compound & case & functional & remark & quadrupole coupling C_Q of ⁶⁷Zn [MHz] & field-gradient asymmetry η \\
\hline
amorphous InGaZnO4 & Zn atom (bonded to 4 O at 1.94 to 2.07 Å), defect-free, quenched sample 8 & r²SCAN & such values missed their lab check; a learned potential made the glass & 24.6 & 0.21 \\